Calculated properties

## strontium arsenide (Immm), (0 1 0) slab, 8.9 Å thick
HSE06 hybrid DFT results
surface energy: 0.42 J/m²

## K2NaNbSe4 (I-42m), (1 0 0) slab, 15.9 Å thick
r2SCAN meta-GGA results
remark: doubtful: the cells may differ in a second way, such as a distortion that only some of them made, so their differences needn't come from the stated change
surface energy: 0.19 J/m²

## Li2CuSn2 (I41/amd), (1 0 1) slab, 8.6 Å thick
rev-vdW-DF2 results
remark: doubtful: it includes the strain energy of another functional's geometry
surface energy: 0.82 J/m²

## CaSn2S3 (I4/mmm), (1 1 0) slab, 5.7 Å thick
rev-vdW-DF2 results
remark: doubtful: it includes the strain energy of another functional's geometry
surface energy: 0.32 J/m²

## Ti3WRu2 (P4/mmm), (110) surface, 6.5 Å film
HSE06 hybrid DFT results
remark: doubtful: it includes the strain energy of another functional's geometry
surface energy: 3.05 J/m²

## Mg2Ni3P (P63/mmc), (10-10) slab, 4.2 Å thick
r2SCAN meta-GGA results
surface energy: 1.70 J/m²

## BaPtAl2 (Cmcm), (001) surface, 3.7 Å film
rev-vdW-DF2 results
remark: doubtful: it includes the strain energy of another functional's geometry
surface energy: 1.10 J/m²

## CoAu8 (I4/mmm), (100) surface, 17.4 Å film
PET-OMat-S (machine-learned potential) results
remark: not the ground state
surface energy: 0.92 J/m²

## Cu2STe (I-42d), (1 1 0) slab, 5.8 Å thick
BEEF-vdW results
surface energy: 0.38 J/m²

## Ba2HgAsBi (Cmc21), (1 0 0) slab, 9.5 Å thick
DFT (PBEsol) results
surface energy: 0.62 J/m²

## PtPd4Bi (C2/m), (0 1 0) slab, 8.5 Å thick
r2SCAN+SOC results
remark: doubtful: it includes the strain energy of another functional's geometry
surface energy: 1.49 J/m²

## Rb2PtTe2 (Immm), (1 0 0) slab, 4.0 Å thick
r2SCAN meta-GGA results
surface energy: 0.50 J/m²

## Ag2S3 (Fdd2), (1 0 0) slab, 9.0 Å thick
PET-MAD-S 1.6 (machine-learned potential) results
surface energy: 0.39 J/m²

## Ga2AlAsSe3 (Cm), (0 1 0) slab, 3.9 Å thick
WC results
remark: doubtful: it includes the strain energy of another functional's geometry
surface energy: 0.40 J/m²

## Nb8In (I4/mmm), (110) surface, 6.9 Å film
r2SCAN meta-GGA results
surface energy: 2.61 J/m²

## Pd5Ag (Cmmm), (0 1 0) slab, 11.7 Å thick
rev-vdW-DF2 results
remark: doubtful: it includes the strain energy of another functional's geometry
surface energy: 1.91 J/m²